LaLiO₂ (space group #14) by r2SCAN → energy of the cheapest swap of two unlike atoms 1.96 eV
CuPd₂Sr₃ (space group #62) by r2SCAN → energy of the cheapest swap of two unlike atoms 0.24 eV
wurtz-stannite SnCdLi₂S₄ by r2SCAN → energy of the cheapest swap of two unlike atoms 0.28 eV
MoVAs₂ (space group #26) by r2SCAN → energy of the cheapest swap of two unlike atoms -0.04 eV
SrYAgSe3 (space group Cmcm), elements: metals by r2SCAN → energy of the cheapest swap of two unlike atoms 1.16 eV
InSc₂N (space group #194) by r2SCAN → energy of the cheapest swap of two unlike atoms 3.64 eV
zinc-blende magnesium telluride, elements: metals by r2SCAN → energy of the cheapest swap of two unlike atoms 7.10 eV
Heusler Ni2MnSn (space group Fm-3m) by r2SCAN → energy of the cheapest swap of two unlike atoms 1.25 eV
BeGeAsP (space group Cc) by r2SCAN → energy of the cheapest swap of two unlike atoms 0.90 eV
CdCsP (space group #194), elements: metals by r2SCAN → energy of the cheapest swap of two unlike atoms 2.62 eV
GaCo₁₄Fe (space group #65) by r2SCAN → energy of the cheapest swap of two unlike atoms -0.08 eV
Pd₅Mn (space group #189) by r2SCAN → energy of the cheapest swap of two unlike atoms 0.14 eV
GaFe₃Ta₂ (space group #194) by r2SCAN → energy of the cheapest swap of two unlike atoms 0.63 eV
Ni6ZnGa8 (space group Pm-3m), elements: metals by r2SCAN → energy of the cheapest swap of two unlike atoms 0.03 eV
Sc₄GeTe₄ (space group #166), elements: metals by r2SCAN → energy of the cheapest swap of two unlike atoms 0.68 eV
Cu₂GeTe₂Se (space group #44) by r2SCAN → energy of the cheapest swap of two unlike atoms 0.78 eV
InCu₂BSe₄ (space group #82) by r2SCAN → energy of the cheapest swap of two unlike atoms 0.68 eV
CuLuSrS₃ (space group #63) by HSE06 → energy of the cheapest swap of two unlike atoms 1.93 eV
CoMn₃Si₄ (space group #146) by r2SCAN → energy of the cheapest swap of two unlike atoms -0.20 eV
Li₂KAs (space group #59) by r²SCAN+rVV10 → energy of the cheapest swap of two unlike atoms 1.23 eV
CaMg2Sb2 (space group P-3m1) by r2SCAN → energy of the cheapest swap of two unlike atoms 1.56 eV
Ag₂GeS₃ (space group #36) by r2SCAN → energy of the cheapest swap of two unlike atoms 2.40 eV
GaRh₅Mn₆ (space group #65) by r2SCAN → energy of the cheapest swap of two unlike atoms 0.03 eV
Hg3BeTe4 (space group I-42m), elements: metals by r²SCAN+rVV10 → energy of the cheapest swap of two unlike atoms 0.24 eV
Ca3Mg2Ni13 (space group R-3m) by r2SCAN → energy of the cheapest swap of two unlike atoms -0.23 eV
La4Pd3Bi8 (space group P-4m2) by r²SCAN+rVV10 (remark: another defect is cheaper) → energy of the cheapest swap of two unlike atoms 1.73 eV
Sn₂CdTe₃ (space group #164), elements: metals by r²SCAN+rVV10 → energy of the cheapest swap of two unlike atoms -0.07 eV
Fe₅Mn₃ (space group #65) by r2SCAN → energy of the cheapest swap of two unlike atoms -0.01 eV
Ru₃Co (space group #194) by r2SCAN → energy of the cheapest swap of two unlike atoms -0.08 eV
SbSiTe3 (space group R-3) by r2SCAN → energy of the cheapest swap of two unlike atoms 1.19 eV
ScGeTe₃ (space group #148), elements: metals by r²SCAN+rVV10 → energy of the cheapest swap of two unlike atoms 1.69 eV
CuGaTe2 (space group P-4m2), elements: metals by r2SCAN → energy of the cheapest swap of two unlike atoms 0.66 eV